Computed values

Ge(100) 2×1 with both atoms of every dimer bearing one Cl, etch step (*Ge)2(*GeCl)GeCl + HCl(g) → (*Ge)2GeCl2 + *GeHCl (HCl breaking the Ge-Ge dimer bond), 1.28 nm² cell | transition-state theory on HSE06-D3(BJ)//r²SCAN+rVV10 (remark: r2SCAN+rVV10 missed its lab check on barriers) | log10 of the rate of crossing the barrier in s⁻¹ (from the gas at 1 Torr, per free site, 25 °C) -20.9 | log10 of the rate of crossing the barrier in s⁻¹ (from the gas at 1 Torr, per free site, 250 °C) -10.7 | log10 of the rate of crossing the barrier in s⁻¹ (from the gas at 1 Torr, per free site, 600 °C) -5.1 | log10 of the rate constant of crossing the barrier in s⁻¹ (from the adsorbed state, 25 °C) -14.6 | log10 of the rate constant of crossing the barrier in s⁻¹ (from the adsorbed state, 250 °C) -3.4
SiO2 (amorphous, OH surface density 4.1/nm²), etch step (*O)2SiF2 + H2S(g) → (*O)SiF2(SH) + *OH (H2S breaking the Si-O back bond; once the site has reacted with 1 HF), at the Si that starts bonded to F at 1.57, F at 1.58, O at 1.60 and O at 1.61 Å, whose 1.61 Å bond breaks, 1.45 nm² cell | transition-state theory on rev-vdW-DF2//r²SCAN+rVV10 (remark: r2SCAN+rVV10 missed its lab check on barriers; one patch of a glass that a learned potential made; one site of one small amorphous model; the surface is metastable, as it has a lower form) | log10 of the rate of crossing the barrier in s⁻¹ (from the gas at 1 Torr, per free site, 25 °C) -18.4 | log10 of the rate of crossing the barrier in s⁻¹ (from the gas at 1 Torr, per free site, 250 °C) -9.8 | log10 of the rate of crossing the barrier in s⁻¹ (from the gas at 1 Torr, per free site, 600 °C) -5.0 | log10 of the rate constant of crossing the barrier in s⁻¹ (from the adsorbed state, 25 °C) -14.3 | log10 of the rate constant of crossing the barrier in s⁻¹ (from the adsorbed state, 250 °C) -3.3 | log10 of the rate constant of crossing the barrier in s⁻¹ (from the adsorbed state, 600 °C) 2.5
Si(001)-(2×1):H with non-rebonded SB steps, reaction Si3H8(g) + H* → SiH3* + Si2H6(g) (exchange with a surface group; the molecule's Si atom gives one of its own H atoms to the leaving group, and takes the surface's) at a surface Si atom at a step's edge, 4.73 nm² cell | transition-state theory on rev-vdW-DF2//r²SCAN+rVV10 (remark: not checked against measurements) | log10 of the rate of crossing the barrier in s⁻¹ (from the gas at 1 Torr, per free site, 400 °C) -8.0 | log10 of the rate of crossing the barrier in s⁻¹ (from the gas at 1 Torr, per free site, 600 °C) -5.8 | log10 of the rate of crossing the barrier in s⁻¹ (from the gas at 1 Torr, per free site, 800 °C) -4.4 | log10 of the rate of crossing the barrier in s⁻¹ (from the gas at 1 Torr, per free site, 1000 °C) -3.4 | log10 of the rate constant of crossing the barrier in s⁻¹ (from the adsorbed state, 400 °C) 1.3 | log10 of the rate constant of crossing the barrier in s⁻¹ (from the adsorbed state, 600 °C) 3.8
otherwise H-terminated Si(001)-(2×1) with rebonded SB steps, reaction Si2H6(g) → Si2H5* + H* (dissociative adsorption; Si2H5 goes to the Ge atom and H to the Si atom) at two neighbouring rebonded atoms at a step's foot (bare Si and bare Ge), 4.73 nm² cell | transition-state theory on rev-vdW-DF2//r²SCAN+rVV10 (remark: r2SCAN+rVV10 missed its lab check on barriers) | log10 of the rate of crossing the barrier in s⁻¹ (from the gas at 1 Torr, per free site, 800 °C) 4.6 | log10 of the rate of crossing the barrier in s⁻¹ (from the gas at 1 Torr, per free site, 1000 °C) 4.2 | log10 of the rate constant of crossing the barrier in s⁻¹ (from the adsorbed state, 400 °C) 11.6 | log10 of the rate constant of crossing the barrier in s⁻¹ (from the adsorbed state, 600 °C) 11.8 | log10 of the rate constant of crossing the barrier in s⁻¹ (from the adsorbed state, 800 °C) 11.8 | log10 of the rate constant of crossing the barrier in s⁻¹ (from the adsorbed state, 1000 °C) 11.9
clean cation-polar (A) GaAs(111)-2×2 surface, reaction SiH4(g) → SiH3* + H* (dissociative adsorption; SiH3 goes to the As atom and H to the Ga atom) at two bonded surface atoms (bare Ga and bare As), 1.66 nm² cell | transition-state theory on ωB97M-V//r²SCAN+rVV10 (remark: r2SCAN+rVV10 missed its lab check on barriers; a higher saddle may lie on the way) | log10 of the rate of crossing the barrier in s⁻¹ (from the gas at 1 Torr, per free site, 400 °C) -4.7 | log10 of the rate of crossing the barrier in s⁻¹ (from the gas at 1 Torr, per free site, 550 °C) -3.4 | log10 of the rate of crossing the barrier in s⁻¹ (from the gas at 1 Torr, per free site, 700 °C) -2.5 | log10 of the rate constant of crossing the barrier in s⁻¹ (from the adsorbed state, 400 °C) 2.4 | log10 of the rate constant of crossing the barrier in s⁻¹ (from the adsorbed state, 550 °C) 3.9
hydrogen-covered silicon (001)-2×1 surface with a single subsurface carbon atom immediately under the reacting site, reaction BH3(g) + H* → BH2* + H2(g) (exchange with a surface group; the two bonds swap partners) at a surface Si atom, 2.36 nm² cell | transition-state theory on RPBE//r²SCAN+rVV10 (remark: not checked against measurements; a barrierless path may exist; a higher saddle may lie on the way; the saddle covers only a later part of the step; the saddle may be that of another motion) | log10 of the rate of crossing the barrier in s⁻¹ (from the gas at 1 Torr, per free site, 400 °C) 3.3 | log10 of the rate of crossing the barrier in s⁻¹ (from the gas at 1 Torr, per free site, 600 °C) 3.9
β-Si3N4(0001), surface coverage 6.0 NH2 nm⁻² and 6.0 NH nm⁻², reaction N-H* + ZnEt2 → N-ZnEt* + C2H6 (first ligand exchange), 1.50 nm² cell | transition-state theory on HSE06-D3(BJ)//r²SCAN+rVV10 (remark: r2SCAN+rVV10 missed its lab check on barriers) | log10 of the rate of crossing the barrier in s⁻¹ (from the gas at 1 Torr, per free site, 100 °C) -6.0 | log10 of the rate of crossing the barrier in s⁻¹ (from the gas at 1 Torr, per free site, 200 °C) -4.7 | log10 of the rate of crossing the barrier in s⁻¹ (from the gas at 1 Torr, per free site, 300 °C) -3.8 | log10 of the rate of crossing the barrier in s⁻¹ (from the gas at 1 Torr, per free site, 400 °C) -3.1 | log10 of the rate constant of crossing the barrier in s⁻¹ (from the adsorbed state, 100 °C) -3.4 | log10 of the rate constant of crossing the barrier in s⁻¹ (from the adsorbed state, 200 °C) 0.0